First-principles data

formula & space group & system & functional & remark & substitutional energy [eV] \\
\hline
KRbSn2O3 & R-3m, No. 166 & substitutional In on the Sn site (InSn), sublattice concentration 1/8 & PBEsol+D3 & doubtful: it includes the strain energy of another functional's geometry & 0.99 \\
NaSn2 & C2/m, No. 12 & substitutional Ge on the Sn site (GeSn) (site 2 of 5), sublattice concentration 1/16 & DFT-r2SCAN & doubtful: it includes the strain energy of another functional's geometry & 0.26 \\
CuS2 (copper disulfide) & Pa-3, No. 205 & substitutional Mn on the Cu site (MnCu), sublattice concentration 1/8 & DFT-PBE & - & -1.10 \\
ScTaPd6 & P4/mmm & Cd substituting for Sc, 1 in 4 & DFT-PBEsol & - & 1.46 \\
ilmenite-type LiNbO3 & R-3 & Pb substituting for Li, 1 in 8 & DFT-PBE & - & 3.98 \\
Hf3S5Se & P3m1 & As substituting for S (site 1 of 5), 1 in 20 & PBE+D3(BJ) & - & 2.70 \\
MoVS4 & P-6m2, No. 187 & substitutional Sb on the S site (Sb_S) (next to 3 Mo), sublattice concentration 1/16 & vdW-DF2 & doubtful: it includes the strain energy of another functional's geometry & 3.14 \\
MoNiP & P-62m & Pt substituting for Ni, 1 in 9 & PET-OMat-S (machine-learned potential) & - & 0.78 \\
Ga4Te2SeS & P3m1, No. 156 & substitutional Zn on the Ga site (ZnGa) (site 1 of 4), sublattice concentration 1/16 & DFT (LDA) & doubtful: it includes the strain energy of another functional's geometry & 0.26 \\
B20 cobalt monogermanide & P213, No. 198 & substitutional As on the Ge site (AsGe), sublattice concentration 1/16 & DFT-PBE & - & 0.32 \\
LaBi2 & Cmce & Y substituting for La, 1 in 8 & DFT-r2SCAN & doubtful: it includes the strain energy of another functional's geometry & 0.62 \\
alpha-tin monoxide & P4/nmm, No. 129 & substitutional In on the Sn site (InSn), sublattice concentration 1/16 & PET-OMat-S (machine-learned potential) & doubtful: it includes the strain energy of another functional's geometry & 0.62 \\
rutile cobalt fluoride & - & substitutional In on the Co site (InCo), -1.6% biaxial strain in the (001) plane, 1/8 doping & DFT-r2SCAN & doubtful: it includes the strain energy of another functional's geometry & 0.57 \\
SnSi7 & P-43m & C substituting for Si (next to 3 Si and 1 Sn), 1 in 28 & DFT-r2SCAN & doubtful: it includes the strain energy of another functional's geometry & 1.40 \\
ZrTiTaN3 & P3m1, No. 156 & substitutional W on the Ta site (WTa), sublattice concentration 1/4 & DFT-PBEsol & - & 1.91 \\
In3NAsSb & P3m1, No. 156 & substitutional Si on the As site (SiAs), sublattice concentration 1/4 & DFT-PBE & - & 1.22 \\
InGaSeTe & P3m1, No. 156 & substitutional As on the Te site (AsTe) (next to 3 Ga), sublattice concentration 1/8 & PBE+D3(BJ) & doubtful & 0.82 \\
Cs3Rb3Cl3IBr2 & Cmm2 & S substituting for Br, 1 in 6 & DFT-PBEsol & - & 3.08 \\
ZrTiSe2S2 & P3m1, No. 156 & substitutional P on the S site (PS) (site 3 of 4), sublattice concentration 1/12 & PBE+D3(BJ) & - & 2.44 \\
TaWS2Se2 & P3m1 & I substituting for Se (next to 3 W), 1 in 8 & PET-OMat-S (machine-learned potential) & doubtful: it includes the strain energy of another functional's geometry & 1.60 \\
Sn6C5Ge & P3m1, No. 156 & substitutional Ga on the Sn site (GaSn) (site 2 of 6), sublattice concentration 1/18 & DFT-r2SCAN & - & -1.81 \\
WMoO6 & P4mm, No. 99 & substitutional Nb on the Mo site (NbMo), sublattice concentration 1/4 & PET-OMAD-S (machine-learned potential) & - & -1.04 \\
beta-CdH2O2 & - & substitutional Sb on the Cd site (SbCd), sublattice concentration 1/9 & rSCAN & doubtful: it includes the strain energy of another functional's geometry & 2.21 \\
CoNi2Si6 & P-3m1, No. 164 & substitutional Cu on the Co site (CuCo), sublattice concentration 1/4 & DFT-PBE & doubtful & 2.32 \\
Y2TaNbO8 & C2, No. 5 & substitutional N on the O site (NO) (site 4 of 4), sublattice concentration 1/16 & SevenNet-l3i5 (machine-learned potential) & - & 5.19 \\
C15 CaPt2 & Fd-3m & Zn substituting for Pt, 1 in 16 & PET-OMAD-S (machine-learned potential) & - & 0.19 \\
In3As2Sb & P3m1 & Si substituting for Sb, 1 in 4 & DFT-r2SCAN & - & 1.08 \\
Ga3Al3P2As4 & P3m1, No. 156 & substitutional Sn on the Al site (SnAl) (next to 1 As and 3 P), sublattice concentration 1/9 & DFT-PBE & doubtful: it includes the strain energy of another functional's geometry & 1.60 \\
rock-salt TiC & Fm-3m & Bi substituting for Ti, 1 in 16 & DFT-PBEsol & - & 9.31 \\
MnCr2O4 (manganese chromite) & I41md, No. 109 & substitutional P on the O site (PO) (site 1 of 2), sublattice concentration 1/16 & vdW-DF-cx & doubtful: it includes the strain energy of another functional's geometry & 5.13 \\
WMoSSe3 & P3m1, No. 156 & substitutional P on the Se site (PSe) (site 2 of 3), sublattice concentration 1/12 & PET-OMat-S+D3(BJ) (machine-learned potential) & - & 0.80 \\
WMoSeSTe2 & P3m1 & As substituting for Se, 1 in 4 & rev-vdW-DF2 & - & 1.32 \\